Q: What does r2SCAN+rVV10 give for initially bare β-Si3N4(10-10), after adsorbing 0.8 HF per nm² (1.32 nm² cell) (remark: a rebuilt layer, which a real surface needn't reach)?
A: The number of broken back bonds in the cell is 1.

Q: What does scalar-relativistic ωB97M-V give for a free pair of neutral molybdenum and iridium atoms (lowest-energy state found, classical scattering from the repulsive branch, as a function of c.m. collision energy) (remark: not checked against measurements)?
A: The momentum-transfer cross section (at 100 eV) is 4.81 Å², the momentum-transfer cross section (at 300 eV) is 3.29 Å², the momentum-transfer cross section (at 1000 eV) is 1.97 Å² and the momentum-transfer cross section (at 3000 eV) is 1.11 Å².